1. NbPd9Ag2 intermetallic (space group P4/mmm), Au_Pd center (site 1 of 4), 1 out of 18: r²SCAN lattice constant a 3.974 Å, lattice constant c 11.81 Å, mean distance from the doped site to its 12 nearest neighbours 2.771 Å, change in volume per atom 0.771 %
2. Co4MnAlGa2 intermetallic (space group P4/mmm): HSE06 density of states within about 0.4 eV of the Fermi level 0.445 states/eV per atom, spin polarisation near the Fermi level -45.89 %, largest spin moment on one atom 3.658 μB
3. Ti4CO (space group I41md), (110) surface plane, t_film = 7.4 Å: LDA density of states within about 0.2 eV of the Fermi level 1.291 states/eV per atom
4. Hf2Zr2VN5 (hafnium zirconium vanadium nitride) (space group C2/m), (100) surface plane, t_film = 13.7 Å: HISS calculated band gap 0.0 eV
5. SnZnSCl2 (space group Cmcm): DSH calculated band gap 3.5 eV
6. HfCoNiSi3 (space group R3m), Pt substituting for Ni, 1 in 4: HSE06 (remark: doubtful: the average over energy may be far from the value at the Fermi level itself, and can even change the other way) density of states within about 0.4 eV of the Fermi level 0.206 states/eV per atom
7. Y6CSe5 (space group C2/m), (010) surface plane, t_film = 17.8 Å: r²SCAN mean distance to the nearest neighbour 2.655 Å, distance between the film's outermost nuclei 16.27 Å, shortest distance between two atoms 2.407 Å
8. ordered Zr0.75Ti0.25N (space group C2/m): HSE12s density of states within about 0.4 eV of the Fermi level 0.310 states/eV per atom
9. SnPb4Se2Te3 (space group Cm), (010) surface plane, t_film = 8.9 Å: HSEsol electron affinity 3.6 eV
10. Hf2V3Fe intermetallic (space group R-3m), neutral Hf_Fe center, 24-atom host supercell: r2SCAN-L density of states within about 0.4 eV of the Fermi level 1.159 states/eV per atom
11. Al2In2AsSb3 (space group P1), neutral As_i center, 32-atom host supercell: HSE06 calculated widest gap near the Fermi level 0.624 eV, calculated gap between filled and empty levels 0.624 eV, net spin moment of the cell 1 μB, largest spin moment on one atom 0.253 μB
12. V3C2 (vanadium carbide) (space group Cmcm), (010) surface plane, t_film = 4.6 Å: r2SCAN+rVV10 work function 4.8 eV